Calculated properties

According to r2SCAN+rVV10, Sn₃S₃Se₂Te (P3m1, #156) has a C33 of 28.23 GPa, a C44 of 8.51 GPa and a Hill-averaged Poisson ratio of 0.275.